Simulation summary

Formula & System & Method & Remark & Segregation energy from a substitutional site in bulk IrAl (negative if bound) (most stable site) [eV] \\
\hline
Ir-site Cu at the [1$\bar{1}$0] symmetric tilt Σ3 (111) grain boundary in CsCl-type IrAl & solute concentration at the boundary of 1 atom/0.62 nm² & r²SCAN & not checked against measurements & -0.51 \\